DFT results

## RhAl (space group Pm-3m), vacancy-mediated migration of yttrium, substituting for Rh, as a complex with a vacant Rh site
PBEsol on r2SCAN geometries results
remark: not checked against measurements; may not be converged with the cell's size
solute–vacancy binding enthalpy at 0 K (positive when the pair is bound): 0.36 eV

## N2O adsorbed on fluorinated anatase TiO2(101), with 5.2 terminal F and 5.2 bridging F per nm², coverage 0.86 per nm², intact
r2SCAN+rVV10 results
adsorbate charge state from Bader charge analysis (net charge, electron gain negative): 0.00 e
shift in the local vacuum level above the surface upon adsorption: -0.02 eV

## wurtzite GaN (space group P63mc), pair made of substitutional boron on the gallium site and substitutional scandium on the gallium site, charge +1, spin 1/2, about Cs symmetry, nucleus: N with 3 Ga at 1.94 to 1.96 Å, with the most spin
hybrid DFT (HSE06) results
smallest-magnitude principal value of the ¹⁴N hyperfine tensor: -5.67 MHz
principal component of A(¹⁴N) with the second-largest magnitude: -5.83 MHz
¹⁴N hyperfine A-tensor eigenvalue with the largest absolute value: 107 MHz
core spin-polarisation contribution to the ¹⁴N Fermi contact term: -38.5 MHz

## monoclinic ZrO2 (space group P21/c), N on O's site next to Sr on Zr's site, charge +2, spin 1/2, on the O site with 3 Zr at a mean 2.09 Å, about C1 symmetry, nucleus: N with 2 O at 1.34 to 1.36 Å and 2 Zr at 2.41 to 2.63 Å, part of the defect and with the most spin
r2SCAN on HSE06 geometries results
¹⁴N nuclear quadrupole coupling constant: 4.98 MHz
Voronoi atomic spin population ρ: 0.626 electrons

## hydroxylated α-cristobalite SiO2(101) (single silanols, 4.9 OH/nm²), band of the Si-O stretch of O bonded to Hf and Si (mixed with the bend of OH bonded to Hf and Si; Hf-O stretch of O bonded to Hf and Si; one mode per cell) at the reacting site before the step O-HfCl(OH)2* + H2O → O-Hf(OH)3* + HCl (earlier: HfCl4 binds at O-H and loses Cl as HCl, then H2O replaces the grafted group's Cl with OH, releasing HCl (twice)), 1.6 nm² supercell
DFT (PBEsol) results
remark: not checked against measurements
IR intensity per cell with the field normal to the surface: 380 km/mol

## free-standing single layer of 1T-ZrS2 with one adsorbed platinum atom
hybrid DFT (HSE06) results
remark: such sites, shapes and spins missed their lab check
perpendicular height of the Pt atom above the sheet's outermost atomic plane for q = +1: 0.54 Å
Bader charge on Pt (q = +1): -0.03 e
total magnetic moment (spin only) in charge state 0: 0.0 μB
d(Pt–S) to the nearest neighbour at q = 0: 2.33 Å
perpendicular height of the Pt atom above the sheet's outermost atomic plane for q = 0: 0.53 Å
Bader charge on Pt (q = 0): -0.20 e

## surface reaction Ni(C2H5)Cl_ads + H_ads → NiCl_ads + C2H6_ads on Al-terminated NiAl(100)
harmonic transition-state theory on optB88-vdW//rev-vdW-DF2 results
remark: the same calculation in rev-vdW-DF2 missed its lab check on barriers
log10 of the forward rate constant in site⁻¹ s⁻¹ at 200 °C and unit coverages: 1.7
log10 of the forward rate constant in site⁻¹ s⁻¹ at 300 °C and unit coverages: 3.7
log10 of the forward rate constant in site⁻¹ s⁻¹ at 400 °C and unit coverages: 5.2
common logarithm of the rate constant of the back reaction in s⁻¹ per site, at 300 °C and unit coverages: 6.4

## bare Ru(0001) substrate, ordered monolayer of the thiol C6HF5S (R-SH → RS* + ½ H2, R = pentafluorophenyl), Γ = 3.97 molecules nm⁻², 2/cell
optB88-vdW on rev-vdW-DF2 geometries results
remark: not checked against measurements
reaction energy per molecule relative to the uncoated surface and gas-phase molecules (negative = favorable): -2.44 eV

## O adsorbed on clean GaAs(110), coverage 8.9 nm⁻², reaction 1/2 O2(g) → O(surface), surface unit cell of 1.35 nm²
RPBE//r2SCAN+rVV10 results
remark: r2SCAN+rVV10 missed its lab check on metals; a rebuilt layer, which a real surface needn't reach
ΔEr averaged over coverage from 0 to this value: -2.11 eV
incremental reaction energy, averaged from 4.4 per nm² up to this coverage: -2.07 eV

## bare β-Ga2O3(010), ordered monolayer of C6H6O (R-OH → RO* + H*, R = phenyl, H* on a surface anion), 1.46 molecules per nm², 1 per cell
rev-vdW-DF2 results
remark: not checked against measurements; the uncoated surface has a lower, rebuilt form; includes a rearrangement of the surface
reaction energy per molecule relative to the uncoated surface and gas-phase molecules (negative = favorable): -2.58 eV
reaction energy per unit area relative to the uncoated surface and gas-phase molecules (negative = favorable): -3.8 eV/nm²

## single W adatom on 1 ML pseudomorphic Cu/Rh(111)
r2SCAN+rVV10 results
remark: not checked against measurements; the adatom is metastable, as it's lower once it enters or rearranges the surface; it may sink or react before it hops; it's partly embedded in the top layer; the slab's magnetism may be an artefact; the added element's arrangement is assumed
minimum activation energy for surface diffusion by hopping: 1.577 eV
exchange diffusion barrier with a surface atom: 0.083 eV

## hydroxylated α-Al2O3(0001) surface with 15.3 bridging OH groups per nm², Zr atom (in ClZr; bonded to Cl, and to 3 O of the surface) of the adsorbed product of the step O-H* + (O)2ZrCl2* → (O)3ZrCl* + HCl (earlier: ZrCl4 binds at O-H and loses Cl as HCl, then the grafted group loses Cl as HCl to another O-H), surface coverage 0.73 nm⁻²
r2SCAN on r2SCAN+rVV10 geometries results
remark: the product may have lower forms
initial-state Bader charge of Zr (no core hole): 2.53 e
QTAIM charge of Zr in the presence of the core hole, including the hole's charge: 2.57 e
Bader electrons gained by the adsorbate upon core-hole creation (overestimates the charge transfer): 0.73